- TiAl2Cl8 (space group C2/c), neutral aluminum monovacancy, 44 atoms/cell: HSE06+D3(BJ) (remark: doubtful) calculated widest band gap in the vicinity of the Fermi level 1.347 eV
- Y2ScAu (space group Imm2): r2SCAN meta-GGA average volume per atom 26 Å³ per atom
- Pt2Ni3 (110) (space group I4/mmm), 7.6 Å thick layer: HSEsol (remark: doubtful: the cells may be in different spin or electronic states, so their differences needn't come from the stated change) magnetic moment 0.7 μ_B/atom
- SiO2 (space group Pmma), N substituting for O (site 2 of 4), 1 in 24: SevenNet-l3i5 (machine-learned potential) substitutional energy 5.2 eV
- PtPd3P (100) (space group C2/m), 10.9 Å thick layer: HSE06 hybrid DFT average DOS within approximately ±0.2 eV of the Fermi level 0.392 states/eV per atom
- Cu6Al (0001) (space group R-3m), 14.3 Å thick layer: BEEF-vdW (remark: doubtful: it includes the strain energy of another functional's geometry) surface energy 1.3 J/m²
- Zr4NiS8 (space group C2/m), (100) surface, 12.5 Å film: HSE06 hybrid DFT calculated bandgap 0.0 eV
- Ga4TeS3 (space group Cm), Se substituting for S (site 1 of 3), 1 in 12: PBEsol+D3(BJ) (remark: doubtful: it includes the strain energy of another functional's geometry) substitutional energy 0.3 eV
- Ca3PdIn3Ge2 (space group P31m), arsenic-for-germanium substitution, substitution level 1/6: HSEsol (remark: doubtful: the k-mesh, or the interpolation on it, may be too coarse) average DOS within approximately ±0.4 eV of the Fermi level 0.203 states/eV per atom
- Hf3V8Mo (space group Cm), neutral vanadium monovacancy (site 2 of 4), 36 atoms/cell: r2SCAN meta-GGA average DOS within approximately ±0.4 eV of the Fermi level 1.342 states/eV per atom
- GdGa3O6 (space group C2/m): SevenNet-0 (machine-learned potential) average volume per atom 13 Å³ per atom
- Rb2NiBr5 (space group I4mm), (100) surface, 14.9 Å film: HISS electron affinity (EA) 6.2 eV